Calculated properties

According to HSE06 on r2SCAN geometries, an H that isn't a hydroxyl's at interstitial H (charge 0; with a neutral H atom or a hole on O) in amorphous InGaZnO4 of low density (5.53 g/cm³) (remark: a learned potential made the glass; such forms are almost never the stable ones; most sites ionize in HSE06) has an isotropic ¹H hyperfine coupling (mean over 10 sites) of 855 MHz, an isotropic ¹H hyperfine coupling (lowest of 10 sites) of 660 MHz, an isotropic ¹H hyperfine coupling (highest of 10 sites) of 1041 MHz, a scatter (1σ) of the isotropic ¹H hyperfine coupling (over 10 sites) of 137 MHz, an isotropic ¹H hyperfine coupling (mean over the 3 sites where it's bonded to 1 In and 1 Zn) of 946 MHz and an isotropic ¹H hyperfine coupling (mean over the 6 sites where it's bonded to 2 Zn) of 790 MHz.